DFT results

Crystal  Symmetry  System  Theory  Remark  Result
K$_{2}$AgSb$_{3}$O$_{9}$  Pn-3, No. 201  point defect $\mathrm{W_{Sb}}$, under the most favorable growth conditions for the defect  r2SCAN with HSE06 band edges  further charges may be stable  energy of formation for net charge +1 with the electron chemical potential at the VBM -0.68 eV; energy of formation for net charge 0 with the electron chemical potential at the VBM 1.64 eV
TiSn$_{2}$O$_{4}$  P4$_{2}$/mbc, No. 135  vanadium substitutional on titanium, under the most favorable growth conditions for the defect  r2SCAN with HSE06 band edges  -  energy of formation for net charge +1 with the electron chemical potential at the VBM -0.17 eV
Ba$_{2}$Ti$_{4}$O$_{9}$F$_{2}$  C2/m, No. 12  point defect $\mathrm{Al_{Ti}}$, 4i site, fractional coordinates 0.17, 0, 0.23, growth regime where this defect forms most readily  r2SCAN with HSE06 band edges  further charges may be stable  energy of formation for net charge 0 with the electron chemical potential at the VBM 1.93 eV
Ba2Bi2O5  P21/c  Ba on Bi's site, in the growth that favours it most  r2SCAN with HSE06 band edges  further charges may be stable  energy of formation for net charge +1 with the electron chemical potential at the VBM 0.68 eV; energy of formation for net charge -1 with the electron chemical potential at the VBM 1.97 eV
tristrontium tungstate  R-3, No. 148  vanadium substitutional on tungsten, at (0, 0, 0) on Wyckoff site 3a, growth optimized to form this defect  r2SCAN with HSE06 band edges  further charges may be stable  energy of formation for net charge +1 with the electron chemical potential at the VBM 1.20 eV
Ca$_{2}$ScSbO$_{6}$  P2$_{1}$/c, No. 14  point defect $\mathrm{W_{Sb}}$, under the most favorable growth conditions for the defect  r2SCAN with HSE06 band edges  further charges may be stable  energy of formation for net charge +1 with the electron chemical potential at the VBM -3.40 eV; energy of formation for net charge 0 with the electron chemical potential at the VBM 0.93 eV; energy of formation for net charge -1 with the electron chemical potential at the VBM 5.69 eV
orthorhombic-I HfO2  Pbca  Al on Hf's site, in the growth that favours it most  r2SCAN with HSE06 band edges  -  energy of formation for net charge +3 with the electron chemical potential at the VBM 0.53 eV; energy of formation for net charge +2 with the electron chemical potential at the VBM 1.20 eV; energy of formation for net charge +1 with the electron chemical potential at the VBM 1.57 eV; energy of formation for net charge 0 with the electron chemical potential at the VBM 3.14 eV; energy of formation for net charge -1 with the electron chemical potential at the VBM 4.20 eV